First-principles data

At the r2SCAN+rVV10 on rev-vdW-DF2 geometries level, an ordered monolayer of the thiol C12H10S (R-SH → RS* + ½ H2, R = biphenyl-4-yl) on bare Mo(110) (4.77 molecules per nm², 2 per cell) (remark: not checked against measurements) shows a reaction energy per molecule relative to the uncoated surface and gas-phase molecules (negative = favorable) of -3.40 eV and a bare-surface work function Φ0 of 4.76 eV. At the HSE06 level, polar orthorhombic (Pca21) ZrO2 with Y on 9.38% of the cation sites and V on 9.38% of the cation sites (stress-free, one quasi-random Zr26Y3V3O64 cell, single domain, axis 1 the long one and 3 along the polarization as counted from fluorite) (remark: not checked against measurements; the polar phase is strongly distorted) shows an elastic tensor component C11 of 213 GPa, an elastic tensor component C22 of 335 GPa, an elastic tensor component C33 of 352 GPa, an elastic tensor component C23 of 126 GPa, an elastic tensor component C13 of 63 GPa and an elastic tensor component C12 of 83 GPa. At the ωB97M-V//ωB97X-D3(BJ) level, the gas-phase dissociation HfI(NMe2)2⁻ → HfI(NMe2)⁻ + NMe2 (remark: not checked against measurements) shows a dissociation energy D_0 of 3.66 eV. According to RPBE//r2SCAN+rVV10, the ligand transfer F* + HCl → Cl* + HF, which hands Cl to a top Zr atom (originally bonded to 6 F) on β-ZrF4(100) (1.54 nm² cell) (remark: r2SCAN+rVV10 missed its lab check on barriers; a barrierless path may exist) has an E(TS) − E(adsorbed state) of 0.34 eV, an apparent activation barrier relative to the separated reactants of 0.53 eV, a reverse barrier from the adsorbed products of 0.09 eV and a maximum energy climb along the path through desorption, from any state to a later one of 0.53 eV. According to CCSD(T)//ωB97X-D3(BJ), gaseous SbHMe2 (name: hydridodimethylantimony) (remark: not checked against measurements) has an IP_vert of 8.74 eV and an adiabatic ionisation potential (AIP) of 8.24 eV. According to B2GP-PLYP-D3(BJ)//ωB97X-D3(BJ), the gas-phase dissociative electron attachment e⁻ + AcOEt → CH3C(O)OCH2 + CH3⁻ (parent molecule: ethyl acetate) (remark: not checked against measurements; a structure keeps a stray imaginary mode) has a 0 K thermochemical threshold energy of 3.74 eV. According to r2SCAN, a nearest-neighbor Mg_C–H_i pair in C (No. 227) (charge state +1, Cs symmetry, close to C3v) has a length of the defect's H-C bond of 1.015 Å and a net spin magnetic moment of 2 μ_B. At the rev-vdW-DF2 level, H2O(ads) on Ni(111) shows a closest O(ads)–Ni(surf) contact of 2.13 Å and an O-H bond length of the adsorbed species of 0.98 Å. According to r2SCAN, an O atom (neighbours Zn at 1.93 Å (which has 4 O), In at 2.09 Å (5 O), In at 2.23 Å (6 O); H at 2.02 Å; 2.02 Å from the defect) with the most spin in its sphere at interstitial H (charge 0; as H on metal; nearest metals Zn at 1.8 Å, Ga at 2.2 Å, In at 2.5 Å, Ga at 3.2 Å and Ga at 3.4 Å) in amorphous multicomponent oxide with In, Ga and Zn cations in a mole ratio of 2:3:1 (remark: a learned potential made the glass; the structure isn't a minimum in HSE06; this form is never the stable one in HSE06) has a s-orbital spin population in the atom's PAW sphere of 0.010 electrons and a p-orbital spin population in the atom's PAW sphere of 0.278 electrons. According to scalar-relativistic PBE0, the isolated neutral Si–Ti diatomic system (lowest electronic state found, relative to the separated-atom limit) (remark: not checked against measurements) has an interaction potential at an internuclear distance of 1 Å of 70.15 eV, an interaction potential at an internuclear distance of 1.1 Å of 43.46 eV, an interaction potential at an internuclear distance of 1.2 Å of 27.13 eV, an interaction potential at an internuclear distance of 1.3 Å of 17.12 eV, an interaction potential at an internuclear distance of 1.4 Å of 10.69 eV and an interaction potential at an internuclear distance of 1.5 Å of 6.171 eV. According to a mean-field microkinetic model on optB88-vdW//rev-vdW-DF2 (worse than guessing on published processes), thermal ALD of RuAl on Al-terminated RuAl(100) from Ru(dmbd)(CO)3, then Al(CH3)3 (doses: 10 Pa for 2 s then 100 Pa for 10 s, with 5 s purges, dmbd: 2,3-dimethylbutadiene) (remark: this model missed its lab check; growth from the precursor alone may be false; the model has no sink for the precursor's carbon, so any that stays limits growth; no growth of RuAl, with solid C favoured; that may be false, as this functional puts deposition too far uphill) has a net areal density of Al atoms added per cycle at 100 °C of 0.00 atoms/nm² and a net areal density of Ru atoms added per cycle at 100 °C of 0.00 atoms/nm². According to r2SCAN+rVV10, vacancy-compensated Ba-doped Pca2₁ HfO2, Ba on 3.12% of cation sites and vacancies on 1.56% of O sites (film orientation (001), -2% biaxial strain, single quasi-random Hf31BaO63 supercell, lowest unconstrained path located for switching 32 formula units) has a transition-state volume per cation of 32.60 Å³ and a computed band gap (at the transition state) of 4.5 eV. According to PBEsol + Boltzmann transport, δ-Al3Pd2 (No. 164) (remark: the same calculation in r2SCAN missed its lab check) has a phonon-limited electron mean free path at 295 K along the a axis, calculated as ρλ divided by the phonon-limited resistivity of 22.3 nm, an electron mean free path λ along c at 295 K, from the ρλ product and the phonon-limited resistivity of 24.3 nm, a current-weighted average electronic mean free path in the a direction at 295 K of 24.1 nm and a current-weighted electron MFP along c at 295 K of 26.7 nm. According to r2SCAN+rVV10//rev-vdW-DF2, H2O adsorbed on Ru(10-15) precovered with 8.9 O per nm² (1.35 nm² cell) (remark: the same calculation in rev-vdW-DF2 missed its lab check on clean surfaces; the layer rearranges into a higher form than its reference, and a lower one may exist; the search may have missed a lower arrangement of the layer) has a ΔE_ads (negative for stable adsorption) of -1.08 eV and a change in adsorption energy relative to the clean surface (positive = weaker binding) of -0.08 eV. According to PBE0-D3(BJ), gaseous HfCl3(NHtBu) has a min. d(Hf-Cl) (central atom–ligand) of 2.320 Å, a largest Hf-Cl separation between central Hf and a ligand Cl of 2.333 Å, a Hf-N internuclear separation (center-ligand) of 1.976 Å, an IAO atomic charge at the Hf centre of 1.27 e and a q(Hf) of the central atom from Bader analysis of 2.44 e. According to PBE0-D3(BJ)//ωB97X-D3(BJ), the reactant adduct of the vapor-phase abstraction step NbCl5 + CH3 → NbCl4 + CH3Cl (doublet state) (remark: not checked against measurements) has a ΔH_298 with respect to the isolated reactants of -21.7 kJ/mol. According to HSE06 + transition-state theory with a kT/h prefactor, a threefold-coordinated Si atom with one dangling bond and three C neighbours, near the interface between SiO2 and the polar (0001) and (000-1) faces of 4H-SiC (model no. 3) (0.6 Å into the 4H-SiC from interface 1, the Si face, (0001), of 4H-SiC against SiO2, total charge 0, reaction: Si• + H2 → Si-H + H) (remark: one path at one site in one model; the released atom ends up bonded, not free; this method missed its lab check) has a base-10 logarithm of the reverse rate constant (s⁻¹) including zero-point energy at 125 °C of -12.9 and a base-10 logarithm of the reverse rate constant (s⁻¹) including zero-point energy at 400 °C of -2.1. At the HSE06 level, V_O + H near the interface of a-SiO2 on a-InGaZnO4 (model 2) (1.7 Å from interface 1 on the amorphous SiO2 side) (remark: one site in one model; its depth differs with its charge) shows a net spin magnetic moment in charge state -1 of 0.00 μ_B, a shortest bond distance from the H atom, to a neighbouring Si, charge state -1 of 1.462 Å and a net atomic charge on the H atom from IAO population analysis, charge state -1 of -0.16 e. According to r2SCAN, an extra Li atom in amorphous SiO2 of ordinary density, built by bond switching (charge +1, mean over cells' lowest sites) (remark: this method missed its lab check; the glass is a bond-switching model) has a distance between Li and the closest atom of 1.98 Å. At the r2SCAN on r2SCAN+rVV10 geometries level, the reaction Si-C + NH3 → Si-NH2 + H-C of one molecule with one Si-C bond in amorphous SiBCN with 8% H (modelled as Si28B24N54C8H10) (lowest found in a search over such bonds) (remark: barely checked against measurements; the glass is a bond-switching model; this glass's gap and easiest reactions may be those of defects; probably about 0.2 eV too low, to judge by coupled cluster on molecules; the attacked bond doesn't fully break) shows a barrier height ΔE‡ relative to the infinitely separated molecule and glass of -0.20 eV. At the HSE06 level, a nearest-neighbor P_Ge–P_Ge pair in Ge (global-minimum configuration found for each charge state) (remark: the pair may not be bound) shows an ε(+/0) − Ev of 0.30 eV, a ∂(ε(+1/0) − E_VBM)/∂P of 15 meV/GPa and a pressure derivative of the (+1/0) level depth below the conduction-band minimum of 35 meV/GPa. According to r2SCAN, layered hexagonal Al0.67Sc0.33N alloyed with Ga (25% of the cation sublattice), flat layers imposed (unstressed, disorder represented by a single Al20Sc16Ga12N48 quasirandom cell) (remark: not checked against measurements) has an E − Ewz of 147.6 meV per formula unit. According to ωB97M-V//ωB97X-D3(BJ), the CCl3 + H⁺ dissociation channel of isolated CHCl3⁺ (remark: not checked against measurements; may be wrong, to judge by measurements) has a dissociation energy D_0 of 6.33 eV. At the CCSD(T)//ωB97X-D3(BJ) level, the gas-phase reaction e + TaBr → Br⁺ + Ta + 2e (remark: not checked against measurements; includes a large, rough spin-orbit shift; a ground state's spin is unsure; an atom's spin-orbit lowering may be too small) shows a 0 K thermochemical threshold energy of 15.24 eV. According to scalar-relativistic LDA, the isolated neutral Mn–In diatomic system (lowest-energy electronic solution found, head-on encounter, energy as ECM) (remark: not checked against measurements) has an apsis of the collision at 1000 eV of 0.608 Å and an apsis of the collision at 3000 eV of 0.4311 Å. According to binary-encounter-Bethe (BEB) theory on Hartree-Fock orbitals with an ωB97M-V threshold, gaseous ZnEt2(NH3) (name: amminediethylzinc) (remark: not checked against measurements) has a peak total electron-impact ionisation cross-section of 17.7 Å² and an electron energy E_max at peak ionization cross section of 76 eV. According to r2SCAN, a nearest-neighbor Si_Hf–O_i pair in ordered Hf0.5Zr0.5O2 (No. 7) (polar orthorhombic phase, Hf and Zr in alternate (001) planes, charge +2, on the O site with 2 Hf at 2.13 to 2.25 Å and 2 Zr at 2.13 to 2.26 Å, atom: O with 1 O at 1.47 Å, 1 Si at 1.74 Å, 1 Zr at 2.44 Å and 1 Hf at 2.89 Å, part of the defect) has a net Bader charge on O in the ground state of -0.82 e. At the ωB97M-V/C-PCM//B3LYP-D4 with no outer waters and a literature proton hydration energy level, the aqueous equilibrium [Hf(OH)4(H2O)2] + NO3⁻ + H⁺ ⇌ [Hf(NO3)(OH)3(H2O)3] (ligand, in any protonation state: nitrate) (remark: not checked against measurements, and ωB97M-V/SMD's mean absolute error on binding constants is 8.1 log units) shows a common logarithm of the reaction equilibrium constant at 25 °C of -0.3. At the r2SCAN on r2SCAN+rVV10 geometries level, one H2 molecule in amorphous TiO2 (at one cell's lowest site, centred 2.29 Å from the nearest atom of the undisturbed glass, closest contact H to O 2.23 Å) (remark: not checked against measurements; a learned potential made the glass) shows an incorporation energy E_inc (free-gas reference, negative means bound) of 0.30 eV. According to r2SCAN+rVV10, a bilayer of α-In2Se3 (fourfold side down) in AbBcA BaAcB stacking (bottom-up stacking notation, uppercase anions) (remark: not checked against measurements; rough, as the gap is nearly or fully closed; a layer's own planes slip at some shifts, so it may keep its form only by symmetry) has a VBM vs. upper vacuum level (at 0.30 of Γ→M) of -6.706 eV, a layer 1 contribution to the VBM (layers counted from the bottom) of 0.00 %, a layer 2 contribution to the VBM (layers counted from the bottom) of 100 %, a vacuum-aligned CBM at the Gamma point (top-side vacuum reference) of -6.638 eV, a contribution of layer 1 from the bottom to the conduction band minimum of 92 % and a contribution of layer 2 from the bottom to the conduction band minimum of 8 %. At the RPBE + defect scattering theory level, B_Si in CoSi (No. 198) (remark: not checked against measurements; only the initial slope, as a whole at.% may add far less; may not be converged with the cell's size) shows a residual resistivity per atomic percent in the dilute limit of 61.2 μΩ cm per at.%. At the r2SCAN+rVV10 level, Ti_W–H_ad complex in free-standing monolayer 2H-WS2 shows an equilibrium charge state at midgap of -1 e.